InGaZnO$_{4}$ (amorphous, low density, 5.53 g/cm³), O atom (bonded to 1 In and 3 Zn; 3.96 Å from the defect) at an O vacancy holding two H (charge 0; as two H on metals; the missing O was bonded to 1 Ga and 2 Zn; nearest metals Zn at 1.7 Å, Ga at 2.2 Å, Zn at 2.6 Å, Zn at 3.3 Å and Ga at 3.7 Å) / r²SCAN (remark: such values missed their lab check; a learned potential made the glass; includes a lasting rearrangement of the glass) / C_Q (e²qQ/h) of ¹⁷O 1.89 MHz / EFG tensor asymmetry 0.58